{"compound": "Heusler TiMnCo₂", "space_group": "Fm3̄m", "method": "r2SCAN", "calculated density [g/cm³]": 7.33, "ΔE vs. competing phases [meV atom⁻¹]": -27, "crystal binding energy relative to isolated atoms [eV atom⁻¹]": 4.72, "density of states at the Fermi energy [per eV per atom]": 0.36}
{"compound": "Sr₂₄YSi₇O₈", "space_group": "Pm", "method": "r2SCAN+rVV10", "calculated density [g/cm³]": 4.00, "crystal binding energy relative to isolated atoms [eV atom⁻¹]": 4.10, "density of states at the Fermi energy [per eV per atom]": 0.04}
{"compound": "Cs₂Ba₂SrO₄", "space_group": "R3̄m", "method": "r2SCAN+rVV10", "formation energy per atom [eV atom⁻¹]": -2.31}
{"compound": "wolframite indium orthotantalate", "method": "r2SCAN", "calculated density [g/cm³]": 8.23, "ΔE vs. competing phases [meV atom⁻¹]": -58, "crystal binding energy relative to isolated atoms [eV atom⁻¹]": 6.25}
{"compound": "Li₃InV₂O₈", "space_group": "P4₃32", "method": "r2SCAN", "shear modulus [GPa]": 46, "Young's modulus E [GPa]": 119}
{"compound": "beta-ferrous molybdate", "space_group": "C2/m", "method": "r2SCAN+U+rVV10", "calculated density [g/cm³]": 4.39, "ΔE vs. competing phases [meV atom⁻¹]": 40, "lab value": "density = 4.368 g/cm³ (β (MnMoO4 type, monoclinic), X-ray density)"}
{"compound": "GdAgHg₄Cd₆Te₆Se₆", "space_group": "P1", "method": "r2SCAN+rVV10", "formation energy per atom [eV atom⁻¹]": -0.51}
{"compound": "Fe₃Hg", "space_group": "P4₂/mcm", "method": "r2SCAN", "net spin moment [μB per atom]": 2.10}